Calculated properties

SnPTe<sub>3</sub> (P2<sub>1</sub>/m)
functional: rev-vdW-DF2
ΔH<sub>f</sub>: -0.01 eV atom⁻¹